one Cl atom replacing one O atom in amorphous In-Zn oxide (In:Zn atomic ratio 1:5), O site with original O–Zn bond lengths of 1.96, 1.99, 2.01 and 2.09 Å, EF at the CBM, referenced to ½Cl2 and ½O2 by HSE06 (relaxed in HSE06) (remark: a learned potential made the glass; not checked against measurements; one site in one model) => charged-state formation energy (q = +1) 1.55 eV
Σ11 (441)/(-2-25)[1-10] asymmetric tilt grain boundary in CsCl-type IrAl by r²SCAN (remark: not checked against measurements) => grain boundary energy (γgb) 1.509 J/m2, interface excess volume per area 0.60 angstrom
gas-phase reaction V(NtBu)Cl3 → V(NtBu)Cl2 + Cl by a collision-limit estimate on r2SCAN-D4//PBE0-D3(BJ) (remark: not checked against measurements) => upper-bound log10 k(p→∞) at 200 °C, with k in s⁻¹ -22.9, upper-bound log10 k(p→∞) at 300 °C, with k in s⁻¹ -15.8, upper-bound log10 k(p→∞) at 400 °C, with k in s⁻¹ -10.8
amorphous In-Ga-Zn oxide (In:Ga:Zn = 1:1:2), Zn atom (neighbours O at 1.87, 1.91 and 1.97 Å; nearest metal Ga at 3.05 Å; 2.57 Å from the defect) at an O vacancy (charge +1; the missing O was bonded to 2 Ga and 1 Zn; nearest metals Ga at 1.9 Å, Zn at 2.6 Å, Ga at 2.9 Å, Zn at 3.1 Å and Zn at 3.2 Å) by LAK on r2SCAN geometries (remark: not checked against measurements; a learned potential made the glass; the isotropic part lacks core polarization; this form is never the stable one in HSE06) => A_iso(⁶⁷Zn) 9.5 MHz, ⁶⁷Zn hyperfine principal value (smallest in magnitude) 6.0 MHz, ⁶⁷Zn hyperfine coupling Ayy (intermediate-magnitude principal value) 8.0 MHz, ⁶⁷Zn hyperfine tensor eigenvalue of greatest magnitude 14.6 MHz
4H-carborundum, O-S pair (O_C–S_C), 4H polytype, +2 charge state, C1 symmetry by PBEsol at r2SCAN's lattice => average O–Si bond length over 2 bonds to the defect O 1.761 angstrom
the gas-phase ion-pair formation e⁻ + Nb(SiH3)Cl4 → Nb(SiH3)Cl3⁺ + Cl⁻ + e⁻ by B2GP-PLYP-D3(BJ)//ωB97X-D3(BJ) (remark: not checked against measurements) => thermochemical threshold Eth(0 K) 7.45 eV
MoOCl4* dissociation to MoOCl3* + Cl* on B/Mo(110) with 23.2 B atoms/nm², simulation cell of 1.12 nm² in the surface plane by optB88-vdW//rev-vdW-DF2 (remark: the same calculation in rev-vdW-DF2 missed its lab check on clean surfaces' barriers; it binds differently on the clean surface; the clean surface's value is doubtful) => transition-state energy relative to that on the clean surface, both referenced to the gas phase 4.07 eV
2H-MoS2 (space group P63/mmc) with P replacing 1% of the S atoms (3.7×10²⁰ cm⁻³), bulk layered structure, periodically repeated neutral impurities, r2SCAN+rVV10 lattice of the pure host, spin-orbit coupling not included by TASK on r2SCAN+rVV10 geometries (remark: the same calculation in HSE06 missed its lab check; the band edge that is followed isn't the host's outermost in this method) => calculated energy gap change due to doping, between the band edges of host character -0.044 eV
gaseous Mo(CH2CHCH2)(HCOO)(CO)2 by ωB97X-D3(BJ) => μ 3.31 D
loss of Cl⁻ from CoOCl on gas-phase electron attachment to leave neutral CoO by B2GP-PLYP-D3(BJ)//ωB97X-D3(BJ) (remark: not checked against measurements; spin-contaminated) => thermochemical threshold Eth(0 K) 1.20 eV
gas-phase dissociative ionization e⁻ + HfCl(NMe2)2 → Hf(NMe2)2⁺ + Cl + 2 e⁻ by B2GP-PLYP-D3(BJ)//ωB97X-D3(BJ) (remark: not checked against measurements) => thermochemical threshold Eth(0 K) 10.93 eV
amorphous Ga-Zn mixed oxide with a molar Ga-to-Zn ratio of 2:1, Zn atom (bonded to 4 O; 3.23 Å from the defect) at an O vacancy holding one H (charge -1; as H on metal; the missing O was bonded to 2 Ga and 1 Zn; nearest metals Ga at 1.4 Å, Zn at 1.5 Å, Ga at 2.1 Å, Zn at 3.1 Å and Ga at 3.3 Å) by HSE06 on r2SCAN geometries (remark: such values missed their lab check; a learned potential made the glass; metals trap two of the electrons, and in HSE06 such forms are almost never as stable as charge +1) => ⁶⁷Zn NMR quadrupolar coupling parameter C_Q 25.2 MHz
interstitial Zn atom in porous organosilicate glass (SiCOH) with two methyls per three Si atoms, EF − E_VBM = Eg/2 by HSE06 on r2SCAN geometries (remark: not checked against measurements; the glass is a bond-switching model; no lower charge was tried) => lowest-energy charge state 0.00 e
silicon oxycarbide (amorphous, 9 at% C, 0 at% H, model formula Si42C10O64), one NH3 molecule, most favorable site in one cell, center to nearest glass atom 2.38 Å before insertion, shortest contact after insertion 1.97 Å for N–Si by r2SCAN+rVV10 (remark: not checked against measurements; the glass is a bond-switching model; for the intact gas, which may also react with the glass) => E_sol (vs. free gas, < 0 if bound) -1.29 eV, solution-energy zero-point correction ΔE_ZPE 0.16 eV
a 5-atom Cu cluster on W(110), lowest form found, unreacted with the surface by RPBE (remark: the same calculation in r2SCAN+rVV10 missed its lab check) => binding energy per atom relative to isolated adatoms (positive = bound) 0.14 eV, binding energy of one atom to the rest of the adsorbed cluster, relative to an isolated adatom (positive if bound) 0.20 eV, energy per atom relative to the bulk metal -0.17 eV, per-atom atomisation energy of the adsorbed cluster into gas-phase atoms, leaving the clean slab 3.21 eV, energy to split into supported clusters of 3 and 2 atoms 0.27 eV
Cu (space group Fm-3m), free-standing 0.62 nm thick (111) film, 3 atomic layers, with 9 Cl atoms/nm² adsorbed in an ordered layer on the top face by r²SCAN => density of states at the Fermi energy per conductor atom 0.307 states/(eV atom)